formula, space group, functional, volume per atom [Å^3/atom]
Pd₆Cu₂Au, "Fmmm, #69", r2SCAN, 14.5